DFT results

Formula; Space group; Method; Result
BaCu(SeO3)2; P21/c; hybrid DFT (HSE06); calculated Eg (direct) 3.89 eV
Zn2Pt3O8; C2/m; hybrid DFT (HSE06); "calculated Eg (direct) 2.93 eV; calculated fundamental gap including spin–orbit effects 2.87 eV; calculated direct band gap with SOC 3.00 eV"
AgMg2GaSe4; I-42m; GW (G0W0 from r²SCAN); "calculated Eg (direct) 2.99 eV; renormalisation factor Z at the valence-band maximum 0.77; quasi-particle pole strength at the conduction band bottom 0.81; calculated fundamental gap including spin–orbit effects 2.93 eV; calculated direct band gap with SOC 2.93 eV"
SrCaAg2Br6; R3; r²SCAN+rVV10; calculated Eg (direct) 2.62 eV
CaCr2S4; Imma; hybrid DFT (HSE06); calculated Eg (direct) 2.02 eV
MgCd2Br6; C2/m; hybrid DFT (HSE06); "calculated Eg (direct) 4.37 eV; calculated fundamental gap including spin–orbit effects 4.18 eV"
Ba2FeInO5; Cmc2_1; hybrid DFT (HSE06); calculated Eg (direct) 3.90 eV
C15H13Cl2CoN5S; P-1; r²SCAN+rVV10; calculated Eg (direct) 1.58 eV